Simulation summary

According to r2SCAN meta-GGA, a Ga atom (bonded to 4 O; 2.32 Å from the defect) at interstitial H (charge -1; as a hydroxyl; nearest metals Ga at 2.3 Å, Ga at 2.3 Å, Ga at 2.4 Å, Ga at 2.5 Å and Ga at 2.9 Å) in amorphous Ga2O3 (remark: such values missed their lab check; a learned potential made the glass; metals trap two of the electrons; includes a lasting rearrangement of the glass) has a ⁷¹Ga quadrupolar coupling constant C_Q of -28.1 MHz and an EFG asymmetry parameter η of 0.02.

According to HSE06 on r2SCAN geometries, a Ga atom (bonded to 4 O; 2.71 Å from the defect) at interstitial H (charge +1; as a hydroxyl; nearest metals Zn at 2.4 Å, Zn at 2.4 Å, In at 2.6 Å, Ga at 2.7 Å and In at 2.9 Å) in non-crystalline In–Ga–Zn oxide with [In]:[Ga]:[Zn] = 5:1:6 (remark: such values missed their lab check; a learned potential made the glass) has a ⁷¹Ga quadrupolar coupling constant C_Q of 9.2 MHz.